Calculated properties

[r2SCAN+rVV10] a-Si3N4 with 4.3 NH2/nm² and 4.3 NH/nm², HfCl4 adsorbed on a full inhibitor layer of HCOOH (bound by HCOOH + NH2* → CHO2* + NH3; 4.3 per nm²), less one molecule per cell,, 1.16 nm² surface unit cell (remark: one patch of a glass that a learned potential made; the slab has a lower form): closest approach of the molecule's Hf to any inhibitor O atom = 2.24 Å, z-position of the precursor Hf relative to the top heavy atom of the undisturbed layer = 1.2 Å, adsorbate net charge from Bader analysis = -0.06 e
[r2SCAN+rVV10] amorphous SiO2 surface with an OH density of 4.1 nm⁻², HfCl4 adsorbed on a full inhibitor layer of acetic acid (bound by AcOH + OH* → C2H3O2* + H2O; 3.4 per nm²), 1.45 nm² surface unit cell (remark: one patch of a glass that a learned potential made; the slab has a lower form): closest approach of the molecule's Hf to any inhibitor O atom = 2.26 Å, z-position of the precursor Hf relative to the top heavy atom of the undisturbed layer = -0.5 Å, adsorbate net charge from Bader analysis = -0.06 e
[r2SCAN+rVV10] amorphous HfO2 surface with an OH density of 6.7 nm⁻², HfI4 adsorbed on a full inhibitor layer of acetic acid (bound by AcOH + OH* → C2H3O2* + H2O; 6.7 per nm²), 1.19 nm² surface unit cell (remark: one patch of a glass that a learned potential made): closest approach of the molecule's Hf to any inhibitor O atom = 2.03 Å, z-position of the precursor Hf relative to the top heavy atom of the undisturbed layer = 1.4 Å, adsorbate net charge from Bader analysis = -0.05 e
[r2SCAN+rVV10] bare (111) face of platinum, tetrakis(dimethylamido)hafnium adsorbed on a full inhibitor layer of acetylacetone (enol) (bound by Hacac → C5H7O2* + ½ H2; 2.4 per nm²), 1.67 nm² surface unit cell: closest approach of the molecule's Hf to any inhibitor O atom = 2.53 Å, z-position of the precursor Hf relative to the top heavy atom of the undisturbed layer = 2.6 Å, adsorbate net charge from Bader analysis = 0.13 e
[r2SCAN+rVV10] amorphous TiO2 surface with an OH density of 4.1 nm⁻², tetrakis(dimethylamido)hafnium adsorbed on a full inhibitor layer of butylphosphonic acid (bound by BuPO3H2 + OH* → PC4H10O3* + H2O; 3.4 per nm²), less one molecule per cell,, 1.46 nm² surface unit cell (remark: a better pose may have been missed; one patch of a glass that a learned potential made; the adsorbed precursor has a lower state, perhaps behind a barrier; the reference layer relaxed to a lower form): closest approach of the molecule's Hf to any inhibitor O atom = 2.44 Å, z-position of the precursor Hf relative to the top heavy atom of the undisturbed layer = 1.7 Å, adsorbate net charge from Bader analysis = 0.08 e
[r2SCAN+rVV10] amorphous Al2O3 surface with an OH density of 7.2 nm⁻², tetrakis(dimethylamido)hafnium adsorbed on a full inhibitor layer of acetylacetone (enol) (bound by Hacac + OH* → C5H7O2* + H2O; 3.6 per nm²), 1.11 nm² surface unit cell (remark: one patch of a glass that a learned potential made; the slab has a lower form): closest approach of the molecule's Hf to any inhibitor O atom = 2.30 Å, z-position of the precursor Hf relative to the top heavy atom of the undisturbed layer = 1.6 Å, adsorbate net charge from Bader analysis = 0.01 e
[r2SCAN+rVV10] a-WO3 surface (4.1 OH nm⁻²) representing the native oxide of tungsten, HfCl4 adsorbed on a full inhibitor layer of acetic acid (bound by AcOH + OH* → C2H3O2* + H2O; 3.4 per nm²), less one molecule per cell,, 1.46 nm² surface unit cell (remark: a structure isn't fully relaxed; one patch of a glass that a learned potential made): closest approach of the molecule's Hf to any inhibitor O atom = 2.27 Å, z-position of the precursor Hf relative to the top heavy atom of the undisturbed layer = 0.5 Å, adsorbate net charge from Bader analysis = -0.06 e